Calculations on an O atom (neighbours Ga at 1.88 Å (which has 4 O), In at 2.06 Å (5 O), In at 2.10 Å (5 O); 2.52 Å from the defect) at an O vacancy holding one H (charge -1; as H on metal; the missing O was bonded to 1 In, 1 Ga and 1 Zn; nearest metals In at 1.9 Å, Ga at 2.1 Å, Zn at 2.1 Å, Ga at 2.8 Å and Ga at 3.2 Å) in am-InGaZnO4 with LAK ΔSCF on r2SCAN geometries (remark: not checked against measurements; a learned potential made the glass; it may ionize in a larger cell; metals trap two of the electrons, and in HSE06 such forms are almost never as stable as charge +1; without the cell's charged background, about 0.2 eV higher per unit of positive charge) yield an O 1s core-level binding energy shift relative to the O average in the defect-free film of 0.01 eV.